First-principles data

compound & space group & system & theory & result \\
\hline
ordered Hf₁.₅Ti₁.₅CN₂ & Cm, monoclinic & neutral Hf vacancy (V_Hf) (next to 3 C and 3 N), relative to the pure elements, supercell of 36 atoms & r²SCAN & formation energy 4.65 eV \\
TaNb2N3 & Amm2 & W substituting for Ta, 1 in 5 & PBEsol & density of states within about 0.4 eV of the Fermi level 0.092 states/eV per atom \\